Computed values

Calculations on AlB3P4 [P-43m, #215] with AM05 yield an energy of mixing from BP and AlP in the F-43m structure of 247.9 meV/atom.